| Crystal | Case | Method | Remark | Adsorbate binding energy (negative = attractive) [eV] |
|---|---|---|---|---|
| adsorbed MoOF4 on Mo(110) with preadsorbed B at 23.2 atoms/nm² | slab cell with a surface area of 1.12 nm² | rev-vdW-DF2 | this method missed its lab check on clean surfaces | -0.58 |
| N2 adsorbed on Ru(0001) precovered with 1,5-cyclooctadiene at 1.3 molecules per nm² | 1.59 nm² cell, cod: 1,5-cyclooctadiene | r2SCAN+rVV10//rev-vdW-DF2 | the same calculation in rev-vdW-DF2 missed its lab check on clean surfaces | -0.86 |